{"compound": "HgMn4V3O12", "space_group": "R-3", "method": "PBE+U", "unit-cell parameter a [Å]": 10.84, "cell length c [Å]": 6.397}